First-principles data

Within PBEsol on rescaled r2SCAN geometries, cleavage through a sheet of Pb on Rh sites in the (111) plane of Rh (space group Fm-3m) (4.0 Pb per nm² or 1 per 4 primitive cells of the plane, neutral cell, cut between atomic planes 2.19 Å apart) (remark: the same calculation in r2SCAN missed its lab check; may be of another magnetic state) is found to have an E_seg per Pb atom (bulk → relaxed cleavage surface, negative values weaken cohesion) of -2.33 eV and a relative change in relaxed cleavage energy compared with the pristine crystal of -30.7 %.